{"compound": "m-zirconia", "system": "F_O-N_O complex, charge +1, spin 1/2, on the O site with 3 Zr at a mean 2.09 Å and the O site with 3 Zr at a mean 2.09 Å, about C1 symmetry, nucleus: Zr with 5 O at 2.04 to 2.23 Å, 1 F at 2.20 Å and 1 N at 2.20 Å, 2.2 Å from the atom with the most spin", "method": "HSE06", "remark": "this charge is never the stable one; the isotropic part is numerically unsure by about 3 MHz; the isotropic part lacks core polarization", "⁹¹Zr isotropic hyperfine coupling constant [MHz]": 10.9}
{"compound": "ordered Hf0.5Zr0.5O2", "space_group": "Pc, No. 7", "system": "La_Zr-La_Zr complex, polar orthorhombic phase, Hf and Zr in alternate (001) planes, charge -1, spin 1/2, about C1 symmetry, nucleus: Zr with 7 O at 2.02 to 2.28 Å, 2.12 Å from the atom with the most spin", "method": "HSE06", "remark": "this charge is never the stable one; the isotropic part is numerically unsure by about 3 MHz; the isotropic part lacks core polarization", "⁹¹Zr isotropic hyperfine coupling constant [MHz]": 15.7}